Al4P2AsSb [Pmm2] by GFN1-xTB (tight binding) => atomic volume 22.2 A^3/atom
WMoSn [I4/mmm], under biaxial strain of -0.5% in the (001) plane by CHGNet 0.3.0 (machine-learned potential) (remark: doubtful: it relaxed to a cell whose proportions differ from the given one's by over 8%) => atomic volume 19.7 A^3/atom